DFT results

When sulvanite copper niobium sulfide is calculated with r²SCAN+rVV10, the density-of-states mass of the electrons is 2.69 mₑ, the electron mass in the lightest direction is 1.24 mₑ, the electron mass in the heaviest direction is 1.24 mₑ, the electrons' distance to the next band at their edge is 0.69 eV, the density-of-states mass of the holes is 2.15 mₑ and the hole mass in the lightest direction is 0.95 mₑ.
We ran r²SCAN with spin-orbit coupling on half-Heusler yttrium platinum antimonide and found that its band gap by r2SCAN with spin-orbit coupling is 0.34 eV.